Q: What does r²SCAN+rVV10//rev-vdW-DF2 give for the surface reaction Co(CH2CHCH2)(CO)_ads → Co(CO)_ads + CH2CHCH2_ads over Co(0001) (remark: the same calculation in rev-vdW-DF2 missed its lab check; DFT didn't follow the whole path)?
A: The activation energy (Ea) relative to the adsorbed reactant state is 0.85 eV.